Calculated properties

The initial uptake of tetrakis(dimethylamido)hafnium after the inhibitor bis(dimethylamino)dimethylsilane (100 Pa; a layer with a one-molecule gap in each cell wherever it stays) on bare W(110) versus hydroxylated monoclinic ZrO2(-111), with 4.5 bridging OH per nm² (P_prec = 10 Pa) was studied in transition-state theory on r2SCAN+rVV10 (no better than guessing on published processes) (remark: this method missed its lab check on sticking probabilities; first steps on ideal surfaces, not a film's selectivity; this approach missed its lab check on selectivity; uptake on W(110) may be too high), where its log10 of the uptake rate ratio of W(110) to ZrO2 at 150 °C equals 0.0 and its log10 of the uptake rate ratio of W(110) to ZrO2 at 250 °C equals 0.0.